[r²SCAN0] Zn2SnO4 (zinc orthostannate) (I-42m): theoretical minimum direct band gap = 3.751 eV
[SCAN] AgBiW2O8 (silver bismuth tungstate) (I-4): theoretical VBM–CBM gap = 2.60 eV
[WC] ordered PbCdS1.5Te0.5 (Cm), -0.8% axial strain in the [010] direction: theoretical minimum direct band gap = 0.920 eV
[HSE06] ordered MgSe0.4Te0.6 (R3m): theoretical minimum direct band gap = 2.626 eV
[HSE06] MoTaN (P4/nmm): theoretical VBM–CBM gap = 0.00 eV
[r2SCAN] BaSc2Zn2 (Cmmm): electronic DOS in a window of about ±0.2 eV centered on the Fermi energy = 1.180 states/eV per atom
[r2SCAN] LaTiO (P4/nmm): net magnetization = 0.38 μ_B/atom
[r2SCAN] Zr2CoSi2 (C2/m), -0.8% axial strain in the [010] direction: lowest optical-branch frequency at the BZ center (negative for an imaginary mode) = 129.8 cm-1
[HSE06] BaLaPt2Zn2 (P-3m1) (remark: without LO-TO splitting): maximum zone-center phonon frequency (no LO-TO splitting) = 175 cm-1
[HSE06] ScPt2Ni (Cmmm): volume = 15.0 Å³/atom
[DD-PBE0] SrZnC2O6 (R-3), -0.75% (10-10) biaxial strain: theoretical VBM–CBM gap = 8.04 eV
[r²SCAN+rVV10] WOBr4 (P1): a-axis lattice constant = 3.850 Å, unit cell dimension b = 6.668 Å, lattice constant c = 6.668 Å, density = 5.497 g/cc, average nearest-neighbour interatomic distance = 2.223 Å, mean nearest-neighbour distance of Br = 2.457 Å
[MACE-MPA-0 (machine-learned potential)] K4GaI5 (I4): volume = 44.9 Å³/atom
[HSE06] NiAs-type palladium monotelluride, -0.5% (0001) biaxial strain: lowest optical-branch frequency at the BZ center (negative for an imaginary mode) = 81.44 cm-1
[PBEsol] Sr2AgCd (Amm2): lowest optical-branch frequency at the BZ center (negative for an imaginary mode) = 69.21 cm-1
[GFN1-xTB (tight binding)] 1T-niobium diselenide (P-3m1), uniaxial [1-100] strain of +1.5%, laterally clamped: electronic DOS in a window of about ±0.2 eV centered on the Fermi energy = 1.240 states/eV per atom, mean magnitude of the group velocity on the Fermi surface = 1.959 10⁵ m/s
[r2SCAN] Sc3IrRuTl (I4/mmm): ΔHf = -0.77 eV/atom
[r2SCAN] HfTaW (Imma): ΔHf = -0.07 eV/atom
[GW (G₀W₀@r²SCAN)] NaHS (I4/m), +2.4% biaxial strain in the (001) plane: theoretical minimum direct band gap = 5.066 eV
[PBEsol] cubic titanium carbide, +1.5% axial strain in the [110] direction: electronic DOS in a window of about ±0.2 eV centered on the Fermi energy = 0.151 states/eV per atom, mean magnitude of the group velocity on the Fermi surface = 5.516 10⁵ m/s, strain energy Es = 2.837 meV atom⁻¹, uniaxial stress (+ tensile, − compressive) = 6.361 GPa
[HSE06] SrCaZn2Sn2 (P3m1) (remark: doubtful: it relaxed to a cell whose proportions differ from the given one's by over 8%): theoretical VBM–CBM gap = 0.00 eV
[r2SCAN] Pt5Au (P-62m): ΔHf = 0.10 eV/atom
[AM05] Ge3Si (R3m), +2% biaxial strain in the (0001) plane (remark: doubtful: the gap is so narrow that the bands may be crossed or inverted): theoretical minimum direct band gap = 0.179 eV
[mBJ] InAl2As2Sb (Pm): average electron effective mass = 0.15 m_e